According to r2SCAN meta-GGA, tetragonal Ag-Zn-Al compound Ag9Zn2Al (P4/mmm, #123) has a cell length a of 4.046 Å and a c-axis length of 12.13 Å.
At the MS-PBEl level, neutral interstitial C in tetragonal Ca-Y compound CaY8 (I4/mmm, #139) (simulation box of 27 atoms) shows a mean density of states in a window of roughly ±0.4 eV centred on EF of 1.611 states/eV per atom.
According to HSE06+D3(BJ), monoclinic copper silver bismuth fluoride (CuAgBiF8) (Cm, #8) (remark: doubtful: it includes the strain energy of another functional's geometry) has a formation energy per atom of -1.64 eV/atom.
At the HSE06 hybrid DFT level, the (10-10) surface of KCrS2 (P-3m1) (9.3 Å film) shows a mean NN distance of 2.540 Å, an extent of the slab's atomic coordinates along the surface normal of 8.080 Å and a minimum nearest-neighbour distance of 2.300 Å.
At the HSE06 hybrid DFT level, a nanosheet of monoclinic stannous chloride (C2/m, #12) (2 layers thick) shows an average electron effective mass of 0.81 mₑ.
At the HSE06 hybrid DFT level, the (10-10) surface plane of hexagonal barium chromium sulfide (BaCrS3) (P63/mmc, #194) (17.1 Å slab) shows a magnetic moment per atom of 0.40 μ_B/atom.
At the BEEF-vdW level, the (001) surface plane of orthorhombic Ca-Au-Zn compound CaAuZn2 (Cmcm, #63) (10.2 Å slab) (remark: doubtful) shows a mean density of states in a window of roughly ±0.2 eV centred on EF of 0.509 states/eV per atom.
According to PET-MAD-S 1.6 (machine-learned potential), trigonal Ag-Zn-In-Ga compound Ag4Zn4In3Ga (P3m1, #156) has a V/N of 18.2 A^3/atom.